{"compound": "4H-SiC", "space_group": "P63mc", "system": "interstitial B, 4H polytype, charge 0, spin 1/2, about Cs symmetry, nucleus: C with 1 B at 1.39 Å and 2 Si at 1.77 Å, with the most spin", "method": "PBEsol on HSE06 geometries", "remark": "this charge is never the stable one", "isotropic ¹³C hyperfine coupling constant [MHz]": 43.8, "axial component b of the carbon-13 hyperfine tensor (A∥ = a + 2b) [MHz]": 35.4, "N↑ − N↓ in the atom's Voronoi cell [electrons]": 0.368}
{"compound": "low-density amorphous structure of InGaZnO4 at 5.24 grams per cubic centimetre", "system": "Ga atom (neighbours O at 1.80, 1.83, 1.85 and 1.86 Å; nearest metal In at 2.98 Å; 4.4 Å from the defect) at an O vacancy (charge +1; the missing O was bonded to 2 Ga and 1 Zn; nearest metals Ga at 1.8 Å, Zn at 2.1 Å, Ga at 2.7 Å, Zn at 3.1 Å and Zn at 3.6 Å)", "method": "LAK on r2SCAN geometries", "remark": "not checked against measurements; a learned potential made the glass; the isotropic part lacks core polarization; this form is never the stable one in HSE06", "isotropic hyperfine coupling a_iso of gallium-69 [MHz]": 64.6, "⁶⁹Ga hyperfine tensor eigenvalue closest to zero [MHz]": 61.6, "⁶⁹Ga hyperfine coupling A_yy (intermediate-magnitude principal value) [MHz]": 61.9, "principal ⁶⁹Ga HFCC (largest in magnitude) [MHz]": 70.3}
{"compound": "N occupying the oxygen site in amorphous 2:2:1 In-Ga-Zn oxide", "system": "oxygen site, original nearest neighbors: Ga 1.86 Å, In 2.09 Å, In 2.23 Å", "method": "DD-PBE0", "remark": "a learned potential made the glass; not checked against measurements, and a related check on crystals missed; a single hole may be bound too weakly; one site in one model; includes a lasting rearrangement of the glass", "effective correlation energy U [eV]": 0.44}
{"compound": "Al3Y", "space_group": "P6_3/mmc, no. 194", "system": "native Al interstitial (Al_i)", "method": "r²SCAN", "remark": "not checked against measurements", "migration volume ΔV_m along [001] [Å³]": -0.3, "Vineyard attempt frequency along c [THz]": 0.48, "modulus of the saddle-point imaginary phonon frequency for c-axis migration [THz]": 2.4}
{"compound": "HfO2 in the polar orthorhombic Pca2_1 phase", "system": "-2% biaxial strain in the (001) plane of the film", "method": "LDA", "remark": "not checked against measurements", "unit-cell parameter a [Å]": 5.079, "lattice constant b [Å]": 4.878, "unit-cell parameter c [Å]": 5.070}
{"compound": "unimolecular decomposition of the isolated Co(CO)2(NO) cation to Co(CO)(NO) + CO⁺", "method": "ωB97M-V//ωB97X-D3(BJ)", "remark": "not checked against measurements; unsure, as CCSD(T) disagrees; spin-contaminated", "D(0 K) [eV]": 8.16}
{"compound": "surface step HCl* + O* → OH* + Cl* over Si-terminated WSi2(112) (tetragonal phase)", "method": "r2SCAN+rVV10//rev-vdW-DF2", "remark": "the same calculation in rev-vdW-DF2 missed its lab check; the surface itself rearranges; a lower minimum lies just before the saddle; the top lies below the separated reactants or products", "transition-state energy relative to the separately adsorbed reactants [eV]": -0.02}
{"compound": "diamond cubic silicon", "system": "C-Zn pair (CSi–ZnSi), M_tot = 1 μ_B at q = -1, M_tot = 0 μ_B at q = -2", "method": "r²SCAN", "remark": "such values missed their lab check", "Franck–Condon energy E_FC in final charge state -1, from the ground-state geometry of initial charge state -2 [eV]": 0.06, "mean number of phonons emitted (Huang–Rhys factor) on relaxing in charge state -1 from the charge -2 geometry": 2.8, "effective phonon frequency ħΩ for charge state -1 in the -1/-2 configuration coordinate diagram [meV]": 21, "Franck–Condon energy E_FC in final charge state -2, from the ground-state geometry of initial charge state -1 [eV]": 0.10, "mean number of phonons emitted (Huang–Rhys factor) on relaxing in charge state -2 from the charge -1 geometry": 4.2, "effective phonon frequency ħΩ for charge state -2 in the -1/-2 configuration coordinate diagram [meV]": 25}
{"compound": "α-cristobalite SiO2(101) surface with 4.9 Si-CH3 groups per nm²", "system": "F atom (bonded to Si of the surface) of reacted ClF3 (split into ClF (with no bond to the surface), CH3F (with CH3 from the slab, with no bond to the surface) and F (on Si)), at a coverage of 0.61/nm²", "method": "PBEsol ΔSCF on r2SCAN+rVV10 geometries", "remark": "its lab check passed, but had no case like this; other products may be lower", "F 1s XPS binding energy referred to the vacuum level of the surface before adsorption and calibrated to a single measured peak [eV]": 691.74}
{"compound": "wurtzite GaN containing 16.7 at.% boron relative to total cations", "system": "film orientation (0001), biaxial strain 0%, one Ga40B8N48 SQS, switching path: uniform, via layered hexagonal", "method": "r2SCAN+rVV10", "remark": "not checked against measurements", "barrier height for polarization switching [meV per formula unit]": 416.0, "ΔE between final and initial polarization states, E_final − E_initial, with dopants kept on their original sites [meV per formula unit]": 4.1}
{"compound": "the gas-phase reaction [Mg(SiMe3)2]2 → 2 Mg(SiMe3)2", "method": "a collision-limit estimate on ωB97M(2)//PBE0-D3(BJ)", "remark": "not checked against measurements", "common logarithm of an upper bound on the high-pressure-limit rate constant in s⁻¹ at 200 °C": 12.3}
{"compound": "β-Si3N4(0001) with 6.0 NH2 and 6.0 NH per nm²", "system": "reaction N-H* + N-SiH2I* → (N)2SiH2* + HI (later ligand exchange; following N-H* + SiH2I2 → N-SiH2I* + HI; the grafted Si is bonded to one NH of the surface), 1.50 nm² cell", "method": "RPBE//r2SCAN+rVV10", "remark": "r2SCAN+rVV10 missed its lab check on barriers", "forward activation energy [eV]": 1.16, "activation energy of the reverse reaction starting from the adsorbed products [eV]": 0.63, "overall energy barrier including desorption (largest rise from any state to a later one) [eV]": 1.16}